DFT results

Ca2Au3Ga4Al in P-4m2 by DFT-r2SCAN => shear modulus of elasticity 25.9 GPa, tensile modulus 70.4 GPa, Poisson's ratio 0.36, density 8.16 g/cm^3, bulk modulus 80.5 GPa, A^U 0.19
sodalite-type Li4Be3(AsO4)3Cl by DFT-r2SCAN => shear modulus of elasticity 39.1 GPa, tensile modulus 98.0 GPa, Poisson's ratio 0.25, density 3.03 g/cm^3, bulk modulus 66.2 GPa, A^U 0.35
tetragonal Ti5In2Sn in I4/mmm, No. 139 by DFT-r2SCAN => shear modulus of elasticity 62.3 GPa, tensile modulus 156 GPa, Poisson's ratio 0.25, density 6.55 g/cm^3, bulk modulus 105 GPa, A^U 1.1
orthorhombic SrCaPtZn in Amm2, No. 38 by DFT-r2SCAN => shear modulus of elasticity 19.8 GPa, tensile modulus 51.6 GPa, Poisson's ratio 0.30, density 6.08 g/cm^3, bulk modulus 42.7 GPa, A^U 0.14
cubic Ba4Bi3NiO12 in Im-3m, No. 229 by r2SCAN+U => shear modulus of elasticity 73.8 GPa, tensile modulus 184 GPa, Poisson's ratio 0.25, density 7.76 g/cm^3, bulk modulus 122 GPa, A^U 0.02
orthorhombic TaRhSi in Pnma, No. 62 by DFT-r2SCAN => shear modulus of elasticity 132 GPa, tensile modulus 337 GPa, Poisson's ratio 0.28, density 11.9 g/cm^3, bulk modulus 255 GPa, A^U 0.26
tetragonal Ba2Cu3AgAs4 in P-4m2, No. 115 by DFT-r2SCAN => shear modulus of elasticity 34.0 GPa, tensile modulus 88.4 GPa, Poisson's ratio 0.30, density 6.99 g/cm^3, bulk modulus 73.6 GPa, A^U 0.47
tetragonal BaFeB in P4/nmm, No. 129 by r2SCAN+rVV10 => shear modulus of elasticity 17.9 GPa, tensile modulus 46.3 GPa, Poisson's ratio 0.30, density 5.11 g/cm^3, bulk modulus 36.9 GPa, A^U 18
rhombohedral Ca2PtGa in R3m, No. 160 by r2SCAN+rVV10 => shear modulus of elasticity 12.6 GPa, tensile modulus 33.6 GPa, Poisson's ratio 0.33, density 5.02 g/cm^3, bulk modulus 23.4 GPa, A^U 2.7
orthorhombic TaMnNi in Imma, No. 74 by DFT-r2SCAN => shear modulus of elasticity 116 GPa, tensile modulus 288 GPa, Poisson's ratio 0.24, density 12.1 g/cm^3, bulk modulus 185 GPa, A^U 0.11
Eu4Bi3 in I-43d by r2SCAN+rVV10 => shear modulus of elasticity 25.1 GPa, tensile modulus 62.4 GPa, Poisson's ratio 0.24, density 8.69 g/cm^3, bulk modulus 40.3 GPa, A^U 0.28
monoclinic BaMg3TiN4 in Cm, No. 8 by DFT-r2SCAN => shear modulus of elasticity 70.0 GPa, tensile modulus 174 GPa, Poisson's ratio 0.24, density 4.16 g/cm^3, bulk modulus 112 GPa, A^U 0.17
tetragonal silver zinc phosphate (AgZnPO4) in I-4, No. 82 by DFT-r2SCAN => shear modulus of elasticity 17.3 GPa, tensile modulus 48.5 GPa, Poisson's ratio 0.40, density 4.49 g/cm^3, bulk modulus 81.4 GPa, A^U 0.48
tetragonal Hf2ZrNi4Sb4 in I-42m, No. 121 by DFT-r2SCAN => shear modulus of elasticity 70.8 GPa, tensile modulus 178 GPa, Poisson's ratio 0.25, density 8.88 g/cm^3, bulk modulus 120 GPa, A^U 0.02
hexagonal EuIn2 in P6_3/mmc, No. 194 by DFT-r2SCAN => shear modulus of elasticity 34.6 GPa, tensile modulus 82.4 GPa, Poisson's ratio 0.19, density 7.50 g/cm^3, bulk modulus 42.9 GPa, A^U 0.30
orthorhombic cesium tetraiodozincate (Cs2ZnI4) in Pnma, No. 62 by r2SCAN+rVV10 => shear modulus of elasticity 4.7 GPa, tensile modulus 12.5 GPa, Poisson's ratio 0.33, density 4.41 g/cm^3, bulk modulus 12.1 GPa, A^U 0.44
Sr2BiCrO6 in C2/m by r2SCAN+U => shear modulus of elasticity 57.6 GPa, tensile modulus 153 GPa, Poisson's ratio 0.33, density 6.78 g/cm^3, bulk modulus 150 GPa, A^U 1.1
cubic TiTa3N4 in Pm-3m, No. 221 by DFT-r2SCAN => shear modulus of elasticity 144 GPa, tensile modulus 380 GPa, Poisson's ratio 0.31, density 12.9 g/cm^3, bulk modulus 342 GPa, A^U 2.0
rhombohedral ScMoC2 in R-3m, No. 166 by DFT-r2SCAN => shear modulus of elasticity 184 GPa, tensile modulus 445 GPa, Poisson's ratio 0.21, density 6.17 g/cm^3, bulk modulus 257 GPa, A^U 0.15
tetragonal BaCa2LaRh in P4/mmm, No. 123 by DFT-r2SCAN => shear modulus of elasticity 14.8 GPa, tensile modulus 37.4 GPa, Poisson's ratio 0.27, density 4.02 g/cm^3, bulk modulus 24.7 GPa, A^U 0.60
rhombohedral Sc4Rh2Ag in R-3m, No. 166 by DFT-r2SCAN => shear modulus of elasticity 32.8 GPa, tensile modulus 89.1 GPa, Poisson's ratio 0.36, density 6.04 g/cm^3, bulk modulus 105 GPa, A^U 1.0
hexagonal Zr4BiAsP2 in P-6m2, No. 187 by DFT-r2SCAN => shear modulus of elasticity 74.3 GPa, tensile modulus 186 GPa, Poisson's ratio 0.25, density 7.13 g/cm^3, bulk modulus 123 GPa, A^U 0.55
trigonal Ti2Ta4W3 in P-3m1, No. 164 by DFT-r2SCAN => shear modulus of elasticity 66.9 GPa, tensile modulus 182 GPa, Poisson's ratio 0.36, density 15 g/cm^3, bulk modulus 211 GPa, A^U 0.05
rhombohedral Zr4CN3 in R-3m, No. 166 by DFT-r2SCAN => shear modulus of elasticity 166 GPa, tensile modulus 408 GPa, Poisson's ratio 0.23, density 7.05 g/cm^3, bulk modulus 253 GPa, A^U 0.13